First-principles data

crystal & space group & case & method & work function Φ [eV] \\
\hline
K5CuO2(O2) & Cccm & (150) surface & r²SCAN+U & 2.04 \\